{"compound": "(101)-oriented ThCr2Si2-type BaCu2S2 surface", "system": "top layer S, then Cu, from the bulk band edges", "method": "DFT-HSE06", "electron affinity [eV]": 3.72}
{"compound": "Mg3ZnTe4", "space_group": "P-43m", "system": "Mg vacancy", "method": "r2SCAN+rVV10 with HSE06 band edges", "remark": "further charges may be stable", "transition level above valence band (+3/+2) [eV]": 0.10, "transition level below conduction band (+3/+2) [eV]": 2.72, "transition level above valence band (+2/0) [eV]": 0.39, "transition level below conduction band (+2/0) [eV]": 2.43, "transition level above valence band (-1/-2) [eV]": 1.42, "transition level below conduction band (-1/-2) [eV]": 1.40}
{"compound": "(0001)-oriented hexagonal YZn5 surface", "space_group": "P6/mmm", "system": "top layer YZn2, then 3 Zn", "method": "DFT-r2SCAN", "work function [eV]": 4.26}
{"compound": "Ta2O4.667Se0.333", "space_group": "C2/c", "system": "random alloy", "method": "DFT-r2SCAN", "remark": "The cell didn't keep the structure that is given, since its atoms moved up to 0.9 Å from their sites, so its values are those of a distorted form", "mixing energy [meV/atom]": 101.2, "interaction parameter [eV per shared site]": 2.277, "density [g/cm³]": 8.66, "volume above Vegard's law [%]": 0.3}
{"compound": "CuP2Se", "space_group": "Pbca", "system": "As on Se's site, in the growth that favours it most", "method": "r2SCAN+rVV10 with HSE06 band edges", "formation energy with Fermi level in mid gap [eV]": 1.04}
{"compound": "tetragonal YAgMgF6", "space_group": "P42nm", "system": "V_F center, growth environment most conducive to this defect, lattice site 4c (0.17, 0.17, 0.51)", "method": "r2SCAN with HSE06 band edges", "remark": "further charges may be stable", "formation energy with Fermi level at valence band top (charge +1) [eV]": 0.07, "formation energy with Fermi level at valence band top (charge 0) [eV]": 3.25, "formation energy with Fermi level at valence band top (charge -1) [eV]": 5.80}
{"compound": "InGaSe (In fraction 0.625)", "space_group": "P-6m2", "system": "random alloy", "method": "r2SCAN+rVV10", "volume [Å³ per atom]": 27.6}
{"compound": "MoS2", "system": "O migration by the interstitial mechanism, bulk 2H, charge 0", "method": "CCSD(T) embedded in RPA+", "remark": "The program warned of gap_may_close; this method missed its lab check", "migration barrier (within the (0 0 1) plane) [eV]": 1.72}